Simulation summary

| Crystal | Symmetry | Case | Functional | Remark | DOS within ~0.2 eV of E<sub>F</sub> [states/eV per atom] |
|---|---|---|---|---|---|
| TaW5Mo4 | P4/mmm | -1.5% biaxial strain in the (001) plane | rSCAN | doubtful | 0.508 |